Computed values

Task: estimate the SCAN result for the (11-20) facet of InGaPAs in R3m, #160 (10.3-Å-thick slab).
Answer: calculated band gap 1.16 eV